Relaxed structures from a DFT study of Al(C2H5)2Cp adsorbed on Al-terminated NiAl(100)

They can include metastable forms and reference structures, such as a clean host or a free molecule. Learned potentials proposed many of the starting structures, and made any amorphous part.

A slab (Al73C9H15Ni54), relaxed in rev-vdW-DF2 with the first 72 atoms held:
151
Lattice="12.2214 0 0 0 12.2214 0 0 0 27.5" pbc="T T F"
Al 2.037 0 6
Al 6.111 0 6
Al 10.184 0 6
Al 0 2.037 6
Al 4.074 2.037 6
Al 8.148 2.037 6
Al 2.037 4.074 6
Al 6.111 4.074 6
Al 10.184 4.074 6
Al 0 6.111 6
Al 4.074 6.111 6
Al 8.148 6.111 6
Al 2.037 8.148 6
Al 6.111 8.148 6
Al 10.184 8.148 6
Al 0 10.184 6
Al 4.074 10.184 6
Al 8.148 10.184 6
Ni 0 0 7.44
Ni 4.074 0 7.44
Ni 8.148 0 7.44
Ni 2.037 2.037 7.44
Ni 6.111 2.037 7.44
Ni 10.184 2.037 7.44
Ni 0 4.074 7.44
Ni 4.074 4.074 7.44
Ni 8.148 4.074 7.44
Ni 2.037 6.111 7.44
Ni 6.111 6.111 7.44
Ni 10.184 6.111 7.44
Ni 0 8.148 7.44
Ni 4.074 8.148 7.44
Ni 8.148 8.148 7.44
Ni 2.037 10.184 7.44
Ni 6.111 10.184 7.44
Ni 10.184 10.184 7.44
Al 2.037 0 8.881
Al 6.111 0 8.881
Al 10.184 0 8.881
Al 0 2.037 8.881
Al 4.074 2.037 8.881
Al 8.148 2.037 8.881
Al 2.037 4.074 8.881
Al 6.111 4.074 8.881
Al 10.184 4.074 8.881
Al 0 6.111 8.881
Al 4.074 6.111 8.881
Al 8.148 6.111 8.881
Al 2.037 8.148 8.881
Al 6.111 8.148 8.881
Al 10.184 8.148 8.881
Al 0 10.184 8.881
Al 4.074 10.184 8.881
Al 8.148 10.184 8.881
Ni 0 0 10.321
Ni 4.074 0 10.321
Ni 8.148 0 10.321
Ni 2.037 2.037 10.321
Ni 6.111 2.037 10.321
Ni 10.184 2.037 10.321
Ni 0 4.074 10.321
Ni 4.074 4.074 10.321
Ni 8.148 4.074 10.321
Ni 2.037 6.111 10.321
Ni 6.111 6.111 10.321
Ni 10.184 6.111 10.321
Ni 0 8.148 10.321
Ni 4.074 8.148 10.321
Ni 8.148 8.148 10.321
Ni 2.037 10.184 10.321
Ni 6.111 10.184 10.321
Ni 10.184 10.184 10.321
Al 8.147 6.112 11.739
Al 6.11 8.153 11.747
Al 2.049 0.005 11.772
Al 10.165 0.005 11.78
Al 4.072 2.033 11.801
Al 8.148 2.035 11.785
Al 0 2.061 11.78
Al 2.038 4.076 11.791
Al 6.101 4.068 11.766
Al 10.2 4.073 11.782
Al 0.006 6.109 11.792
Al 4.064 6.09 11.758
Al 2.031 8.12 11.779
Al 10.179 8.164 11.767
Al 4.078 10.18 11.763
Al 8.153 10.198 11.778
Al 12.214 10.183 11.764
Al 6.127 12.217 11.784
Ni 0.002 0.008 13.119
Ni 2.015 2.042 13.246
Ni 6.109 2.049 13.247
Ni 10.208 2.014 13.246
Ni 8.133 4.118 13.222
Ni 6.136 6.117 13.183
Ni 10.136 6.137 13.207
Ni 4.102 8.11 13.181
Ni 8.114 8.137 13.19
Ni 12.191 8.196 13.246
Ni 2.007 10.177 13.204
Ni 4.069 12.2 13.241
Ni 0.078 4.072 13.341
Ni 4.051 4.058 13.274
Ni 2.053 6.045 13.343
Ni 6.13 10.161 13.256
Ni 10.206 10.232 13.263
Ni 8.172 12.216 13.332
Al 8.159 2.084 14.604
Al 6.103 4.082 14.611
Al 10.192 4.081 14.581
Al 4.138 6.117 14.559
Al 8.134 6.13 14.62
Al 12.165 6.17 14.585
Al 2.051 8.147 14.585
Al 6.109 8.132 14.625
Al 10.14 8.172 14.602
Al 4.055 10.133 14.568
Al 8.169 10.147 14.62
Al 6.099 12.215 14.617
Al 0.001 2.013 14.693
Al 4.091 2.001 14.701
Al 0.005 10.191 14.712
Al 2.047 12.195 14.658
Al 10.216 0.014 14.757
Al 2.102 4.03 14.827
C 11.246 0.072 16.527
C 0.086 11.148 16.504
C 12.071 1.397 16.625
C 1.46 11.866 16.581
H 0.93 4.896 16.741
C 1.904 4.385 16.906
Al 2.818 2.18 17.028
H 2.889 6.328 17.027
H 2.222 11.252 17.093
C 1.202 1.008 17.245
H 11.531 2.17 17.199
H 12.153 10.459 17.353
H 10.571 12.175 17.393
H 3.925 4.983 17.552
C 2.891 5.361 17.559
H 1.55 3.651 17.67
H 5.251 0.55 17.962
H 1.063 0.861 18.345
H 4.873 3.033 18.392
C 4.069 2.3 18.571
H 2.626 5.576 18.607
C 4.681 0.913 18.836
H 3.908 0.157 19.049
H 3.52 2.649 19.466
H 5.375 0.916 19.692

A slab (Al73C9H15Ni54), relaxed in rev-vdW-DF2 with the first 72 atoms held:
151
Lattice="12.2214 0 0 0 12.2214 0 0 0 27.5" pbc="T T F"
Al 2.037 0 6
Al 6.111 0 6
Al 10.184 0 6
Al 0 2.037 6
Al 4.074 2.037 6
Al 8.148 2.037 6
Al 2.037 4.074 6
Al 6.111 4.074 6
Al 10.184 4.074 6
Al 0 6.111 6
Al 4.074 6.111 6
Al 8.148 6.111 6
Al 2.037 8.148 6
Al 6.111 8.148 6
Al 10.184 8.148 6
Al 0 10.184 6
Al 4.074 10.184 6
Al 8.148 10.184 6
Ni 0 0 7.44
Ni 4.074 0 7.44
Ni 8.148 0 7.44
Ni 2.037 2.037 7.44
Ni 6.111 2.037 7.44
Ni 10.184 2.037 7.44
Ni 0 4.074 7.44
Ni 4.074 4.074 7.44
Ni 8.148 4.074 7.44
Ni 2.037 6.111 7.44
Ni 6.111 6.111 7.44
Ni 10.184 6.111 7.44
Ni 0 8.148 7.44
Ni 4.074 8.148 7.44
Ni 8.148 8.148 7.44
Ni 2.037 10.184 7.44
Ni 6.111 10.184 7.44
Ni 10.184 10.184 7.44
Al 2.037 0 8.881
Al 6.111 0 8.881
Al 10.184 0 8.881
Al 0 2.037 8.881
Al 4.074 2.037 8.881
Al 8.148 2.037 8.881
Al 2.037 4.074 8.881
Al 6.111 4.074 8.881
Al 10.184 4.074 8.881
Al 0 6.111 8.881
Al 4.074 6.111 8.881
Al 8.148 6.111 8.881
Al 2.037 8.148 8.881
Al 6.111 8.148 8.881
Al 10.184 8.148 8.881
Al 0 10.184 8.881
Al 4.074 10.184 8.881
Al 8.148 10.184 8.881
Ni 0 0 10.321
Ni 4.074 0 10.321
Ni 8.148 0 10.321
Ni 2.037 2.037 10.321
Ni 6.111 2.037 10.321
Ni 10.184 2.037 10.321
Ni 0 4.074 10.321
Ni 4.074 4.074 10.321
Ni 8.148 4.074 10.321
Ni 2.037 6.111 10.321
Ni 6.111 6.111 10.321
Ni 10.184 6.111 10.321
Ni 0 8.148 10.321
Ni 4.074 8.148 10.321
Ni 8.148 8.148 10.321
Ni 2.037 10.184 10.321
Ni 6.111 10.184 10.321
Ni 10.184 10.184 10.321
Al 8.148 6.116 11.728
Al 6.108 8.149 11.735
Al 6.108 0 11.785
Al 10.181 -0.001 11.759
Al 2.063 0.05 11.828
Al 4.049 2.042 11.846
Al 8.15 2.033 11.763
Al 0.052 2.063 11.828
Al 6.082 4.059 11.768
Al 10.214 4.066 11.767
Al 0.007 6.106 11.785
Al 4.058 6.073 11.762
Al 2.026 8.138 11.765
Al 10.177 8.154 11.759
Al 4.064 10.203 11.769
Al 8.144 10.186 11.764
Al 12.211 10.184 11.755
Al 2.055 4.044 11.854
Ni 8.147 4.104 13.138
Ni 6.126 6.116 13.142
Ni 4.085 8.12 13.144
Ni 12.21 12.214 13.128
Ni 8.191 0 13.239
Ni 10.197 1.999 13.219
Ni 10.137 6.116 13.194
Ni 8.112 8.127 13.199
Ni 12.195 8.191 13.225
Ni 6.1 10.138 13.214
Ni 1.983 10.19 13.2
Ni 10.185 10.202 13.232
Ni 6.154 2.048 13.263
Ni 0.026 4.09 13.342
Ni 2.048 6.132 13.308
Ni 4.079 4.046 13.411
Ni 4.091 12.213 13.358
Ni 2.123 2.108 13.732
Al 8.178 2.08 14.613
Al 6.198 4.139 14.607
Al 10.149 4.077 14.578
Al 8.13 6.111 14.608
Al 4.154 6.162 14.567
Al 12.14 6.199 14.595
Al 6.1 8.125 14.615
Al 2.046 8.182 14.602
Al 10.128 8.155 14.593
Al 4.054 10.108 14.581
Al 8.145 10.144 14.599
Al 6.199 12.154 14.597
Al 12.125 1.998 14.712
Al 12.174 10.164 14.705
Al 1.99 12.103 14.699
Al 10.165 12.194 14.715
Al 4.287 1.989 14.755
Al 2.013 4.261 14.795
Al 2.28 2.203 16.386
C 12.193 11.096 16.513
C 11.103 12.212 16.519
C 11.881 1.334 16.643
C 1.33 11.839 16.631
H 5.29 2.347 16.68
H 0.922 4.828 16.878
C 4.291 2.014 17.035
C 1.904 4.328 16.984
H 2.889 6.273 17.089
H 11.317 2.091 17.214
H 2.08 11.248 17.181
H 4.68 12.079 17.178
C 1.027 0.987 17.273
H 12.037 10.396 17.353
H 10.405 12.066 17.362
H 3.964 4.932 17.512
C 2.927 5.294 17.597
H 4.058 2.851 17.726
C 4.463 0.713 17.838
H 1.633 3.582 17.77
H 3.556 0.463 18.405
H 0.964 0.921 18.38
H 5.297 0.798 18.552
H 2.723 5.481 18.664

A slab (Al73C9H15Ni54), relaxed in rev-vdW-DF2 with the first 72 atoms held:
151
Lattice="12.2214 0 0 0 12.2214 0 0 0 27.5" pbc="T T F"
Al 2.037 0 6
Al 6.111 0 6
Al 10.184 0 6
Al 0 2.037 6
Al 4.074 2.037 6
Al 8.148 2.037 6
Al 2.037 4.074 6
Al 6.111 4.074 6
Al 10.184 4.074 6
Al 0 6.111 6
Al 4.074 6.111 6
Al 8.148 6.111 6
Al 2.037 8.148 6
Al 6.111 8.148 6
Al 10.184 8.148 6
Al 0 10.184 6
Al 4.074 10.184 6
Al 8.148 10.184 6
Ni 0 0 7.44
Ni 4.074 0 7.44
Ni 8.148 0 7.44
Ni 2.037 2.037 7.44
Ni 6.111 2.037 7.44
Ni 10.184 2.037 7.44
Ni 0 4.074 7.44
Ni 4.074 4.074 7.44
Ni 8.148 4.074 7.44
Ni 2.037 6.111 7.44
Ni 6.111 6.111 7.44
Ni 10.184 6.111 7.44
Ni 0 8.148 7.44
Ni 4.074 8.148 7.44
Ni 8.148 8.148 7.44
Ni 2.037 10.184 7.44
Ni 6.111 10.184 7.44
Ni 10.184 10.184 7.44
Al 2.037 0 8.881
Al 6.111 0 8.881
Al 10.184 0 8.881
Al 0 2.037 8.881
Al 4.074 2.037 8.881
Al 8.148 2.037 8.881
Al 2.037 4.074 8.881
Al 6.111 4.074 8.881
Al 10.184 4.074 8.881
Al 0 6.111 8.881
Al 4.074 6.111 8.881
Al 8.148 6.111 8.881
Al 2.037 8.148 8.881
Al 6.111 8.148 8.881
Al 10.184 8.148 8.881
Al 0 10.184 8.881
Al 4.074 10.184 8.881
Al 8.148 10.184 8.881
Ni 0 0 10.321
Ni 4.074 0 10.321
Ni 8.148 0 10.321
Ni 2.037 2.037 10.321
Ni 6.111 2.037 10.321
Ni 10.184 2.037 10.321
Ni 0 4.074 10.321
Ni 4.074 4.074 10.321
Ni 8.148 4.074 10.321
Ni 2.037 6.111 10.321
Ni 6.111 6.111 10.321
Ni 10.184 6.111 10.321
Ni 0 8.148 10.321
Ni 4.074 8.148 10.321
Ni 8.148 8.148 10.321
Ni 2.037 10.184 10.321
Ni 6.111 10.184 10.321
Ni 10.184 10.184 10.321
Al 4.065 2.029 11.742
Al 6.112 12.216 11.742
Al 10.187 0.005 11.784
Al 0 2.022 11.785
Al 8.152 2.056 11.763
Al 2.036 4.069 11.761
Al 6.131 4.084 11.761
Al 10.181 4.08 11.806
Al 4.099 6.115 11.78
Al 8.148 6.117 11.791
Al 12.218 6.099 11.775
Al 2.041 8.149 11.767
Al 6.112 8.144 11.792
Al 10.159 8.15 11.782
Al 0 10.202 11.777
Al 4.064 10.183 11.772
Al 8.149 10.173 11.783
Al 2.027 12.213 11.776
Ni 12.216 8.145 13.118
Ni 4.088 0.023 13.193
Ni 8.111 0.041 13.223
Ni 6.096 2.014 13.169
Ni 4.099 4.034 13.155
Ni 0.014 4.078 13.236
Ni 2.049 6.133 13.222
Ni 10.18 6.139 13.249
Ni 6.096 10.227 13.226
Ni 10.22 10.169 13.235
Ni 2.055 2.01 13.256
Ni 10.161 2.047 13.257
Ni 8.147 4.123 13.287
Ni 6.177 6.09 13.318
Ni 4.023 8.158 13.257
Ni 1.999 10.154 13.26
Ni 0.017 12.198 13.32
Ni 8.141 8.084 13.368
Al 6.096 0.018 14.618
Al 0.001 2.046 14.617
Al 4.089 2.035 14.618
Al 8.121 2.069 14.603
Al 6.077 4.007 14.583
Al 2.08 4.082 14.566
Al 4.088 6.068 14.601
Al 6.048 8.188 14.584
Al 4.054 10.218 14.607
Al 8.159 10.207 14.573
Al 2.08 12.194 14.617
Al 10.15 12.213 14.601
Al 10.22 4.064 14.708
Al 0.019 6.099 14.667
Al 2.029 8.134 14.72
Al 10.213 8.161 14.686
Al 12.219 10.161 14.749
Al 8.204 6.076 14.837
C 1.064 8.056 16.509
C 12.165 9.142 16.522
H 6.747 5.805 16.611
C 0.314 6.697 16.593
C 10.824 8.352 16.611
C 7.78 6.07 16.917
Al 10.044 5.342 17.035
H 0.905 5.932 17.125
H 7.503 8.235 17.147
C 11.169 6.997 17.245
H 10.06 8.922 17.163
H 1.752 8.198 17.36
H 0.072 9.818 17.386
H 9.643 2.175 17.623
H 7.981 5.197 17.576
C 7.714 7.348 17.767
H 8.159 2.959 18.187
H 11.311 7.136 18.345
H 8.661 7.547 18.29
C 9.221 2.789 18.438
H 6.919 7.28 18.526
C 9.994 4.104 18.596
H 11.052 3.889 18.837
H 9.236 2.172 19.351
H 9.608 4.674 19.463

A slab (Al73C9H15Ni54), relaxed in rev-vdW-DF2 with the first 72 atoms held:
151
Lattice="12.2214 0 0 0 12.2214 0 0 0 27.5" pbc="T T F"
Al 2.037 0 6
Al 6.111 0 6
Al 10.184 0 6
Al 0 2.037 6
Al 4.074 2.037 6
Al 8.148 2.037 6
Al 2.037 4.074 6
Al 6.111 4.074 6
Al 10.184 4.074 6
Al 0 6.111 6
Al 4.074 6.111 6
Al 8.148 6.111 6
Al 2.037 8.148 6
Al 6.111 8.148 6
Al 10.184 8.148 6
Al 0 10.184 6
Al 4.074 10.184 6
Al 8.148 10.184 6
Ni 0 0 7.44
Ni 4.074 0 7.44
Ni 8.148 0 7.44
Ni 2.037 2.037 7.44
Ni 6.111 2.037 7.44
Ni 10.184 2.037 7.44
Ni 0 4.074 7.44
Ni 4.074 4.074 7.44
Ni 8.148 4.074 7.44
Ni 2.037 6.111 7.44
Ni 6.111 6.111 7.44
Ni 10.184 6.111 7.44
Ni 0 8.148 7.44
Ni 4.074 8.148 7.44
Ni 8.148 8.148 7.44
Ni 2.037 10.184 7.44
Ni 6.111 10.184 7.44
Ni 10.184 10.184 7.44
Al 2.037 0 8.881
Al 6.111 0 8.881
Al 10.184 0 8.881
Al 0 2.037 8.881
Al 4.074 2.037 8.881
Al 8.148 2.037 8.881
Al 2.037 4.074 8.881
Al 6.111 4.074 8.881
Al 10.184 4.074 8.881
Al 0 6.111 8.881
Al 4.074 6.111 8.881
Al 8.148 6.111 8.881
Al 2.037 8.148 8.881
Al 6.111 8.148 8.881
Al 10.184 8.148 8.881
Al 0 10.184 8.881
Al 4.074 10.184 8.881
Al 8.148 10.184 8.881
Ni 0 0 10.321
Ni 4.074 0 10.321
Ni 8.148 0 10.321
Ni 2.037 2.037 10.321
Ni 6.111 2.037 10.321
Ni 10.184 2.037 10.321
Ni 0 4.074 10.321
Ni 4.074 4.074 10.321
Ni 8.148 4.074 10.321
Ni 2.037 6.111 10.321
Ni 6.111 6.111 10.321
Ni 10.184 6.111 10.321
Ni 0 8.148 10.321
Ni 4.074 8.148 10.321
Ni 8.148 8.148 10.321
Ni 2.037 10.184 10.321
Ni 6.111 10.184 10.321
Ni 10.184 10.184 10.321
Al 2.034 -0.001 11.735
Al 0.006 2.029 11.732
Al 6.11 -0.001 11.784
Al 4.073 2.038 11.766
Al 8.14 2.037 11.765
Al 2.045 4.066 11.761
Al 6.112 4.073 11.761
Al 10.176 4.102 11.765
Al 4.076 6.106 11.759
Al 12.22 6.111 11.779
Al 8.174 6.159 11.829
Al 2.034 8.137 11.762
Al 6.155 8.174 11.829
Al 10.155 8.164 11.838
Al 4.092 10.175 11.767
Al 8.152 10.161 11.84
Al 12.183 10.172 11.768
Al 10.172 12.194 11.766
Ni 10.209 2.038 13.129
Ni 6.106 6.103 13.133
Ni 2.007 10.196 13.133
Ni 0.003 -0.001 13.167
Ni 2.011 1.996 13.206
Ni 6.108 2.086 13.241
Ni 0.006 4.019 13.186
Ni 4.096 4.087 13.234
Ni 8.114 4.081 13.228
Ni 2.086 6.09 13.232
Ni 4.071 8.102 13.217
Ni 4.024 12.216 13.21
Ni 8.159 0.029 13.263
Ni 10.207 6.134 13.346
Ni 0.026 8.15 13.262
Ni 6.1 10.204 13.354
Ni 10.162 10.206 13.401
Ni 8.206 8.216 13.691
Al 6.041 0.088 14.589
Al 10.244 0.092 14.607
Al 4.032 2.041 14.596
Al 12.215 2.022 14.607
Al 8.189 2.057 14.616
Al 2.046 4.018 14.589
Al 10.192 4.032 14.58
Al 0.09 6.023 14.584
Al 2.049 8.169 14.613
Al 0.058 10.234 14.614
Al 3.997 10.172 14.577
Al 2.014 12.201 14.613
Al 6.086 4.06 14.72
Al 8.113 6.019 14.715
Al 4.056 6.073 14.714
Al 6.005 8.11 14.71
Al 10.358 8.144 14.728
Al 8.093 10.364 14.747
Al 8.384 8.389 16.441
C 6.111 5.006 16.523
C 4.989 6.091 16.521
H 11.268 7.473 16.482
C 7.452 5.789 16.647
C 5.727 7.452 16.633
H 8.359 11.453 16.586
C 10.384 7.917 17
C 8.118 10.441 16.983
H 8.206 5.225 17.222
H 5.134 8.2 17.183
H 5.947 10.693 17.19
C 7.098 7.156 17.273
H 5.971 4.307 17.366
H 4.292 5.929 17.363
H 9.991 7.006 17.493
H 11.257 9.852 17.566
H 8.997 10.305 17.64
C 6.836 10.562 17.827
C 10.958 8.9 18.033
H 7.031 7.09 18.379
H 6.665 9.665 18.44
H 11.852 8.481 18.52
H 6.891 11.43 18.501
H 10.234 9.129 18.83
